DFT results

According to GGA-PBE, Hf$_3$ZrC$_3$P (Pmmm, No. 47) has a ΔE$_f$ of -0.9 eV atom⁻¹.